Task: estimate the rev-vdW-DF2 result for Ta3Se2 (I4/mmm).
Answer: magnetic moment 0.00 μ_B/atom

Task: estimate the BSE on r²SCAN result for Mg2InSbN4 (Pmn21).
Answer: nitrogen K-edge XANES linear dichroic signal 2.61 Mb and BSE core-exciton binding energy of the first N K-edge peak -1.5 eV

Task: estimate the DFT (PBEsol) result for Y6IrS5 (C2/m).
Answer: line resistivity at 8 nm linewidth and 300 K (square cross-section) 91.1 micro-ohm cm

Q: What does DFT (r2SCAN) give for LiMg3Cu8 (R3m)?
A: The B0 is 99 GPa.